PBEsol run on zirconium niobium telluride (Zr₂Nb₃Te₄) (Cm) finished: ⟨d⟩ from the Zr site to its 7 NNs = 2.905 Å
r2SCAN run on ZrHfSiGe (P2₁/m) finished: ⟨d⟩ from the Zr site to its 7 NNs = 2.789 Å